First-principles data

At the r2SCAN+rVV10 level, triclinic Ag$_{13}$Te (P$\bar{1}$, No. 2) shows a heat of formation of 0.0 eV/atom. At the r²SCAN level, cubic FeTcV$_2$ (Fm$\bar{3}$m, No. 225) shows a maximum local moment m$_{max}$ of 2.43 μB, a saturation magnetic polarisation J$_s$ of 0.21 T, a modulus of the electron spin polarization P(E$_F$) of 39 % and a magnetic energy difference ΔE = E$_{other}$ − E$_{FM}$ (lowest-energy other order) of 22 meV per magnetic atom. According to r²SCAN, Na2Ir3O9 (Cmcm) has a maximum local moment m$_{max}$ of 0.33 μB, a saturation magnetic polarisation J$_s$ of 0.00 T, a modulus of the electron spin polarization P(E$_F$) of 0.00 % and a magnetic energy difference ΔE = E$_{other}$ − E$_{FM}$ (lowest-energy other order) of -5 meV per magnetic atom. According to r²SCAN, tetragonal AgOSbTh (P4/nmm, No. 129) has a mean atomic volume of 21 Å3/atom.